Calculated properties

RhGe3O8 (space group Cmmm)
functional: r²SCAN
maximum on-site magnetic moment: 0.51 μB
magnetisation μ_0M: 0.00 T
energy by which FM order is favored over the best competing order: -5 meV per magnetic atom

Ir4Mg4SiC (space group C2), treated as non-magnetic
functional: r²SCAN
density: 9.37 g/cm^3
cohesive energy of the solid: 5.18 eV per atom
electronic density of states at the Fermi level N(E_F): 0.174 per eV per atom